{"formula": "EuTi(PO4)2", "sg": "C2", "xc": "HSE06", "calculated minimum direct energy gap [eV]": 0.19}
{"formula": "K3Ba2US6", "sg": "C2/m", "xc": "HSE06", "calculated minimum direct energy gap [eV]": 2.80}